Computed values

crystal & case & method & remark & energy of the L valley above the CBM (undoped) [eV] & shift of the L-point conduction band valley relative to E$_{C}$ after doping [eV] \\
\hline
F-43m phase of SiGe with Pb-for-Ge substitution at 6.25% of the Ge positions (doping level 1.5×10²¹ cm⁻³) & ordered alloy supercell, periodic charge-neutral doping, pristine r2SCAN lattice constants, SOC not included & TASK on r²SCAN geometries & not checked against measurements & 0.541 & 0.030 \\
SiGe:Al (F-43m, N_Al = 7.3×10²⁰ cm⁻³, 3.12% of Ge sites) & ordered alloy supercell, periodic charge-neutral doping, pristine r2SCAN lattice constants, SOC not included & r2SCAN meta-GGA & not checked against measurements & 0.421 & 0.025 \\